DFT results

Formula & Space group & System & Theory & Remark & Result \\
\hline
isolated Ag atom on a suspended pristine 1T-SnS2 monolayer & - & - & RPBE on r2SCAN+rVV10 geometries & the same calculation in r2SCAN+rVV10 missed its lab check & binding energy (at its deepest site, against the free atom, positive if bound) 0.91 eV; energy relative to the free atom (at the transition state for passing through) 1.74 eV \\
single Mn atom on freestanding pristine monolayer InSe & - & - & HSE06+rVV10 on r2SCAN+rVV10 geometries & the same calculation in r2SCAN+rVV10 missed its lab check & binding energy (at its deepest site, against the free atom, positive if bound) 0.67 eV \\
single Bi atom on free-standing ML 1T-HfSe2 with a top-bottom Se vacancy pair at the shortest possible separation & - & - & RPBE on r2SCAN+rVV10 geometries & the same calculation in r2SCAN+rVV10 missed its lab check; may not be converged; the empty opening is metastable & binding energy (at its deepest site, against the free atom, positive if bound) 2.81 eV; energy relative to the free atom (at the transition state for passing through) -1.26 eV; energy relative to an adatom on the pristine sheet (at its deepest site) -2.80 eV; energy relative to an adatom on the pristine sheet (at the transition state for passing through) -1.25 eV \\
Li adatom on free-standing 1H-WSe2 monolayer with a WSe_3 vacancy cut from the upper face, one W removed with three of its Se neighbours & - & - & r2SCAN+rVV10 & this method missed its lab check & binding energy (at its deepest site, against the free atom, positive if bound) 2.65 eV; energy relative to the free atom (at the transition state for passing through) -2.40 eV; energy relative to bulk Li (at its deepest site) -1.02 eV; energy relative to bulk Li (at the transition state for passing through) -0.78 eV; energy relative to an adatom on the pristine sheet (at its deepest site) -1.45 eV; energy relative to an adatom on the pristine sheet (at the transition state for passing through) -1.20 eV \\
one Sc atom on free-standing monolayer 1H-MoSe2 with one Se vacancy in the upper face & - & - & r2SCAN+rVV10 & this method missed its lab check & binding energy (at its deepest site, against the free atom, positive if bound) 5.30 eV; energy relative to the free atom (at the transition state for passing through) -1.47 eV; energy relative to bulk Sc (at its deepest site) -1.10 eV; energy relative to bulk Sc (at the transition state for passing through) 2.73 eV; energy relative to an adatom on the pristine sheet (at its deepest site) -3.29 eV; energy relative to an adatom on the pristine sheet (at the transition state for passing through) 0.53 eV \\
one Sn atom on free-standing monolayer h-BN with a single B vacancy & - & - & HSE06+rVV10 on r2SCAN+rVV10 geometries & the same calculation in r2SCAN+rVV10 missed its lab check & binding energy (at its deepest site, against the free atom, positive if bound) 7.86 eV; energy relative to an adatom on the pristine sheet (at its deepest site) -7.33 eV \\
single In atom on freestanding InSe monolayer with one Se vacancy in the top Se layer & - & - & HSE06+rVV10 on r2SCAN+rVV10 geometries & the same calculation in r2SCAN+rVV10 missed its lab check & binding energy (at its deepest site, against the free atom, positive if bound) 2.00 eV; energy relative to the free atom (at the transition state for passing through) -0.48 eV; energy relative to an adatom on the pristine sheet (at its deepest site) -0.87 eV; energy relative to an adatom on the pristine sheet (at the transition state for passing through) 0.65 eV \\
Al & Fm-3m & Si-F pair (Si on Al's site and F off-centre on a vacant Al site), 108-site supercell, 2.59 Å apart, on lattice sites 2.82 Å apart, sharing no host neighbours, F beside 2 Al & PBEsol on rescaled r2SCAN geometries & the same calculation in r2SCAN missed its lab check on indium's pairs in Cu and Ag; takes r2SCAN's k-mesh correction, which is too large for this functional; may include binding to the vacancy beside F & binding energy (positive if they attract) -0.098 eV \\